Simulation summary

DFT-PBEsol run on CsGeBiBr6 in P312, no. 149, S_{Br} center, on 1 of 18 sublattice sites finished: unit-cell edge length a = 7.200 Å, lattice parameter c = 7.982 Å, average bond length at the dopant site (2 nearest neighbors) = 2.427 Å, relative change in volume per atom = -2.240 %
DFT (r2SCAN) run on Ruddlesden–Popper Sr3Ti2O7 in I4/mmm, no. 139, W_{Sr} center (12-fold site), on 1 of 12 sublattice sites finished: unit-cell edge length a = 3.884 Å, lattice parameter c = 20.47 Å, average bond length at the dopant site (12 nearest neighbors) = 2.691 Å, relative change in volume per atom = -0.303 %